Calculated properties

a KCaAu$_{10}$(010) slab in Pmmm was studied in r²SCAN, where its γ$_{surf}$ equals 0.72 J m⁻².
Within r2SCAN+rVV10, LiSc$_{2}$Al$_{5}$ in I4/mmm is found to have a volume per atom of 17.2 Å³/atom.
MgBe2O3 in Imm2 was studied in HSE06, where its total magnetic moment per atom equals 0.00 Bohr magnetons per atom.
Within r²SCAN, Mg$_{2}$Sc$_{4}$Zr$_{3}$N$_{9}$ in Immm (spin-orbit: if heavy) is found to have a r2SCAN electron-phonon resistivity at 300 K in the lowest-resistivity direction, including any SOC correction of 17.13 micro-ohm cm, a maximum-to-minimum directional resistivity ratio from r2SCAN with any spin-orbit coupling correction of 1.41, a phonon contribution to the resistivity at 77 K from Ziman's formula with the r2SCAN functional and any spin-orbit coupling (SOC) correction of 0.79 micro-ohm cm, a temperature coefficient of resistivity (TCR) due to electron-phonon scattering at 300 K of 0.524 % per K, an electron transport relaxation time τ$_{tr}$ at 300 K (Drude model, r2SCAN, incl. any SOC correction) of 21.7 fs and an unscreened free-carrier plasma energy (r2SCAN meta-GGA, any SOC correction included) of 3.30 eV.
Within r2SCAN+rVV10, Sm2Hg2W3O12(SO4) in P1 is found to have a formation energy of -2.32 eV atom⁻¹.
Within PBEsol, Pa$_{2}$CdC in P6$_{3}$/mmc is found to have a shear modulus of elasticity of 37 GPa and a Young's modulus (Y) of 96 GPa.
an ordered In$_{0.5}$Al$_{0.5}$F$_{2}$(100) slab in Pmc2$_{1}$ was studied in r²SCAN (remark: may be polar), where its γ$_{surf}$ equals 1.76 J m⁻².
Within HSE06, Cd3Te2S in P31m (carriers: both) is found to have a minimum direct CB1–CB2 splitting near the CBM (HSE06, up to 5 eV) of 1.52 eV, a m$_{h}$* in the lightest direction (HSE06) of 0.25 m₀, a HSE06-calculated hole mass m$_{h}$ along the highest-mass direction of 3.04 m₀, an assured HSE06 hole DOS effective mass of 0.50 m₀, a valence band complexity factor N$_{v}$*K* from HSE06 of 1.6 and an assured hole Fermi surface complexity factor (HSE06) of 1.6.
WO$_{3}$ in P6 was studied in r2SCAN+U, where its computed band gap equals 2.73 eV. Experimentally, WO3 (phase not stated) has a band gap of 2.7 eV (indirect, approximate).
Within r²SCAN, Ga2Se5 in I4/m (temperature: 300) is found to have a κ$_{L}$ along c at 300 K (r2SCAN-BTE) of 4.23 W/m·K.
Ti$_{7}$Al in P$\bar{6}$m2 was studied in r²SCAN, where its D$_{calc}$ equals 4.42 g/cm³, its E$_{compound}$ − E$_{competing}$ phases equals 42 meV atom⁻¹, its E$_{coh}$ per atom equals 4.65 eV atom⁻¹ and its density of states at the Fermi level equals 0.79 per eV per atom.
Within Ziman's formula (on r2SCAN's electron-phonon coupling, with PBEsol's spin-orbit correction), LuPd$_{2}$Cu$_{2}$ in Cmmm (spin-orbit: if heavy) is found to have a d ln ρ$_{e}$-ph/dT at T = 300 K (r2SCAN, SOC-corrected where applicable) of 0.350 % per K.
Within r²SCAN, alpha-quartz SiO2 in P3221 is found to have a static dielectric constant of 4.5. In the lab, it shows a static permittivity of 4.5 (quartz, approximate).
Within phonons at Γ and the response to a field (r2SCAN+rVV10), alpha-TiNBr in Pmmn (temperature: 300, bands: hse06, carriers: electrons, doping: 19) is found to have a static dielectric constant ε$_{s}$ (AMSET input) of 37.0 and an effective polar optical phonon energy of 66 meV.
Within r²SCAN, Mg$_{4}$HfN$_{4}$ in P$\bar{1}$ is found to have a total magnetic moment per atom of 0.00 Bohr magnetons per atom.
Within r²SCAN, Ru3Os6Ga3Al3GeSi8 in P-1 is found to have a K$_{0}$ of 209 GPa.